First-principles data

## AgCu<sub>6</sub> (010) (Immm, no. 71), 3.5 Å film
DFT-HSE06 results
computed VBM–CBM gap: 0.00 eV